Calculated properties

With r²SCAN+rVV10, we obtain for cubic Mg2Sn(111) on top of cubic BaSnO3(110) an ideal work of separation of 1.44 J m-2, a minimum atom–atom distance between film and substrate of 1.88 Å and an interface dipole of -1.57 eV. With r²SCAN+rVV10, we obtain for cubic ScSb(100) on top of cubic TiN(100) an ideal work of separation of 1.21 J m-2, a minimum atom–atom distance between film and substrate of 2.38 Å and a contact potential difference (CPD) of 1.49 eV. With r²SCAN+rVV10, we obtain for L12 HfIr3(100) on top of hexagonal TiB2(10-12) an ideal work of separation of 5.40 J m-2, a minimum atom–atom distance between film and substrate of 2.11 Å and a contact potential difference (CPD) of 1.69 eV. Calculations on tetragonal TiAl3(001) on top of cubic SnF3(100) with r²SCAN+rVV10 (remark: this method failed a lab check: work of separation) yield an ideal work of separation of 1.50 J m-2. With r²SCAN+rVV10, we obtain for R-3m Sr3P2O8(0001) on Fd-3m Si(100) an ideal work of separation of 0.591 J m-2, a minimum atom–atom distance between film and substrate of 1.75 Å and an interface dipole of -3.04 eV. With r²SCAN+rVV10, we obtain for I4/mmm In(101) on I4/mmm Pa(110) an ideal work of separation of 2.48 J m-2, a minimum atom–atom distance between film and substrate of 3.33 Å and a contact potential difference (CPD) of 0.235 eV. Calculations on monolayer PtSeTe stacked on monolayer BiITe with r²SCAN+rVV10 with HSE06 band edges (remark: this method failed a lab check: barrier for holes) yield a valence band discontinuity ΔE_v (positive if higher in BiITe) of -0.906 eV. Calculations on TiSi2(021) [Cmcm] on top of hexagonal NiAs(10-10) with r²SCAN+rVV10 yield an ideal work of separation of 2.14 J m-2, a minimum atom–atom distance between film and substrate of 2.25 Å and a contact potential difference (CPD) of -0.175 eV. Calculations on bcc Mo(100) on top of tetragonal ZnP2(001) with r²SCAN+rVV10 (remark: this method failed a lab check: work of separation) yield an ideal work of separation of 3.36 J m-2. With r²SCAN+rVV10 with HSE06 band edges, we obtain for tetragonal Pr2O2Te(101) with a trigonal BaMg2As2(0001) overlayer, fit 2 (remark: 4f levels left out) a valence band discontinuity ΔE_v (positive if higher in BaMg2As2) of 0.545 eV and a conduction band discontinuity ΔE_c (positive if higher in BaMg2As2) of -0.128 eV. Calculations on Ti5VC3 in C2/m, No. 12 with r²SCAN+rVV10 yield an interfacial adhesion work with MgO(001) computed using r2SCAN+rVV10 of 1.31 J m-2 and a W_ad/W_coh with MgO(001) (r²SCAN+rVV10) of 0.21. Calculations on chalcopyrite AgAlTe2(110) with a trigonal La2O3(01-11) overlayer with r²SCAN+rVV10 with HSE06 band edges yield a valence band discontinuity ΔE_v (positive if higher in La2O3) of -2.30 eV and a conduction band discontinuity ΔE_c (positive if higher in La2O3) of 1.01 eV. Calculations on the interface between Ru(0001) and HfSiO4(100) (zircon type) with r²SCAN+rVV10 yield an interfacial spacing d of 1.96 Å. With r²SCAN+rVV10, we obtain for KRe2O4F7 (2L) a W_sep of 0.296 J m-2, a tangential interface stiffness (K_t) of 37.0 GPa/nm and an interlayer gap measured between outermost atom centers of 0.105 Å. Calculations on cubic SrO(100) on top of cubic CuI(100) with r²SCAN+rVV10 yield an ideal work of separation of 0.710 J m-2, a minimum atom–atom distance between film and substrate of 1.80 Å and an interface dipole of -2.50 eV. With HSE06+SOC, we obtain for the In0.5Ga0.5As/InAs0.25P0.75 heterojunction on a (110) InP substrate a conduction band discontinuity ΔE_c (positive if higher in InAs0.25P0.75) of 0.210 eV, a valence band discontinuity ΔE_v (positive if higher in In0.5Ga0.5As) of 0.260 eV, a theoretical E_g(In0.5Ga0.5As) of 0.644 eV and a theoretical E_g(InAs0.25P0.75) of 1.11 eV.